First-principles data

## BaMg2Sb2(0001) (P-3m1) deposited on GeTe(100) (Fm-3m), fit 3
r2SCAN+rVV10 with HSE06 band edges results
VBO (BaMg2Sb2 relative to GeTe): -0.564 eV
CBO (BaMg2Sb2 relative to GeTe): 0.321 eV

## L12 scandium trialuminide (No. 221)
r²SCAN results
density ρ: 3.06 g cm⁻³
decomposition energy (negative if stable): -83 meV/atom
cohesive energy Ec: 4.18 eV/atom
Fermi-level density of states: 0.30 per eV per atom
experimental value: density = 3.032 g/cm³ (X-ray density)